{"formula": "RbScO2 (rubidium scandium oxide)", "sg": "R-3m", "xc": "r2SCAN meta-GGA", "mh* (ab plane) [m_e]": 1.8, "effective mass of holes in the c direction [m_e]": 2.6}
{"formula": "NaZn2BO4", "sg": "I-42m", "xc": "r2SCAN meta-GGA", "Bader volume averaged over Na sites [Å^3]": 7.5, "Bader volume averaged over Zn sites [Å^3]": 10.3, "Bader volume averaged over B sites [Å^3]": 1.2, "Bader volume averaged over O sites [Å^3]": 12.6}
{"formula": "C12H12F4O8Zn", "sg": "P-1", "xc": "r²SCAN+rVV10", "conduction-band effective mass at 8° from the a axis [m_e]": 1.8, "me* (12° from [111]) [m_e]": 7.3, "me* (9° from [01−1]) [m_e]": 40}
{"formula": "AgAl11O17", "sg": "Ama2", "xc": "r2SCAN meta-GGA", "conduction-band density-of-states effective mass [m_e]": 0.71, "Nc at 300 K [per cm³]": 1.5e+19, "energy offset of the second conduction band from the first [eV]": 0.00, "mh [m_e]": 41, "DOS effective mass m*_DOS (holes) [m_e]": 20, "300 K effective density of valence-band states NV [per cm³]": 2.2e+21}
{"formula": "C6H6Cl2FeN2S2", "sg": "C2/c", "xc": "HSE06 hybrid DFT", "calculated smallest direct band-gap energy Eg,dir [eV]": 3.00}
{"formula": "Sr2Cu3 intermetallic", "sg": "Cmcm", "xc": "r2SCAN meta-GGA", "Bader volume averaged over Sr sites [Å^3]": 22.1, "Bader volume averaged over Cu sites [Å^3]": 26.4}
{"formula": "Ba3Cu4Si4 (barium copper silicide)", "sg": "C2/m", "xc": "r2SCAN meta-GGA", "Fermi-level DOS projected onto Ba 5d orbitals (per eV per Ba atom)": 0.57, "Fermi-level DOS projected onto Cu 3d orbitals (per eV per Cu atom)": 0.16, "Fermi-level DOS projected onto Si 3p orbitals (per eV per Si atom)": 0.77}
{"formula": "YIrPdGe2", "sg": "I-4m2", "case": "193Ir Mössbauer spectrum", "xc": "r2SCAN meta-GGA", "iridium isomer shift referenced to metallic iridium [mm/s]": -0.63}
{"formula": "K2Ni2Mo3O12", "sg": "P21/c", "xc": "r²SCAN+U", "conduction-band density-of-states effective mass [m_e]": 5.3, "Nc at 300 K [per cm³]": 3.1e+20, "energy separation to the next conduction band of the same spin [eV]": 0.00, "energy separation to the opposite-spin conduction band minimum [eV]": 0.10, "DOS effective mass m*_DOS (holes) [m_e]": 11, "300 K effective density of valence-band states NV [per cm³]": 9.4e+20}
{"formula": "BaAu5Ga2 intermetallic", "sg": "Immm", "xc": "r2SCAN meta-GGA", "R(450 nm) [%]": 60, "R(550 nm) [%]": 70, "R(633 nm) [%]": 68, "R(650 nm) [%]": 68}
{"formula": "Sc3Ru2RhSn3", "sg": "P-62m", "xc": "r2SCAN meta-GGA", "volume-normalised absorption cross-section of a small spherical particle in water over 400–700 nm [μm²/μm³]": 11, "volume-normalised absorption cross-section of a small spherical particle in water over 700–1350 nm [μm²/μm³]": 7.0}
{"formula": "Ba2MgAg3Bi4 intermetallic", "sg": "P-4m2", "xc": "r²SCAN+rVV10", "volume-normalised absorption cross-section of a small spherical particle in water over 400–700 nm [μm²/μm³]": 12, "volume-normalised absorption cross-section of a small spherical particle in water over 700–1350 nm [μm²/μm³]": 8.1}